First-principles data

Q: What does PBEsol give for Hf2SC MAX phase (space group P63/mmc)?
A: The volume is 14.4 Å³/atom.

Q: What does SevenNet-l3i5 (machine-learned potential) give for Cd4OS3 (space group Pmn21) (+3% uniaxial strain along [100])?
A: The volume is 23.7 Å³/atom.

Q: What does HSE06 give for tetragonal Ta-W compound Ta4W5 (space group I4/mmm)?
A: The volume is 16.7 Å³/atom.

Task: estimate the PBEsol result for orthorhombic chromium carbide Cr2C (space group Fddd) (-1.5% biaxial strain in the (001) plane).
Answer: volume 8.5 Å³/atom

Task: estimate the PBEsol result for LuNiPb (space group P63mc) (at 2 GPa).
Answer: volume 19.5 Å³/atom

Task: estimate the PBEsol result for cubic tin magnesium sulfide Sn3MgS4 (space group Pm-3m).
Answer: volume 22.4 Å³/atom

Task: estimate the PBEsol result for InGeSb (space group P63mc).
Answer: volume 25.6 Å³/atom

Task: estimate the r2SCAN-L result for trigonal rhodium zinc antimonide Rh3Zn2Sb (space group P-3m1).
Answer: volume 14.8 Å³/atom

Task: estimate the HSE06 result for monoclinic Zn-Al-Ga compound Zn8AlGa (space group C2/m) (-1% biaxial strain in the (001) plane) (remark: doubtful: it relaxed to a cell whose proportions differ from the given one's by over 8%).
Answer: volume 15.4 Å³/atom

Q: What does r2SCAN give for Zr4Rh4SbAs3 (space group P-43m) (-1.5% uniaxial strain along [001])?
A: The volume is 19.2 Å³/atom.

Task: estimate the PBEsol result for η-Cu2In (space group P63/mmc).
Answer: volume 14.7 Å³/atom

Q: What does PET-OMat-S (machine-learned potential) give for cubic magnesium zinc telluride MgZn3Te4 (space group P-43m)?
A: The volume is 30.8 Å³/atom.

Q: What does MACE-MPA-0 (machine-learned potential) give for rhombohedral barium titanium ruthenium oxide Ba4TiRu3O12 (space group R-3m) (at 2.5 GPa)?
A: The volume is 13.8 Å³/atom.

Q: What does PBEsol give for orthorhombic Hf-Co-Cu-Au compound Hf6Co4Cu5Au (space group Amm2) (at 12 GPa)?
A: The volume is 14.2 Å³/atom.

Q: What does rVV10 give for C8H12S4 (space group P-1)?
A: The volume is 10.9 Å³/atom.

Task: estimate the r2SCAN result for CrCoPt6 (space group P4mm) (+1% biaxial strain in the (001) plane).
Answer: volume 14.8 Å³/atom